Simulation summary

formula & system & functional & electron band mass [m₀] \\
\hline
wurtzite-derived ZnSiN2 & uniaxial strain ε = -3% along [001] & GLLB-SC & 0.34 \\